{"compound": "NaTa3N5(043) slab", "space_group": "Cmcm, No. 63", "method": "r2SCAN", "surface energy σ [J m-2]": 1.17}
{"compound": "paraelectric SbSI", "method": "diffusion Monte Carlo on cohesion (with LDA's fixed nodes, against r²SCAN+rVV10)", "cohesive energy correction ΔE_coh from diffusion quantum Monte Carlo [eV/atom]": -0.19}
{"compound": "Hf2MoSi2(210) slab", "space_group": "P4/mbm, No. 127", "method": "r2SCAN", "work function [eV]": 4.28}
{"compound": "MnP2O7", "space_group": "P6_3/m, No. 176", "method": "r²SCAN+U", "remark": "the magnetic order is undecided", "magnetization M [μ_B/atom]": 0.30}
{"compound": "Mn6ZnGaN2", "space_group": "Fm-3m", "system": "(111) surface", "method": "r2SCAN", "surface energy σ [J m-2]": 1.54}
{"compound": "half-Heusler ScRhTe", "method": "r²SCAN+rVV10", "average volume per atom [Å3/atom]": 20.4}
{"compound": "Mg6MnO8", "space_group": "Fm-3m, No. 225", "method": "r2SCAN", "shear modulus [GPa]": 114, "E [GPa]": 274}
{"compound": "NdRhIn2", "space_group": "Cmcm, No. 63", "method": "r2SCAN", "average volume per atom [Å3/atom]": 22.6}